First-principles data

Crystal & Symmetry & Theory & Compression modulus [GPa] \\
\hline
Sr3Ge2O7 & I4/mmm, #139 & r2SCAN+rVV10 & 158 \\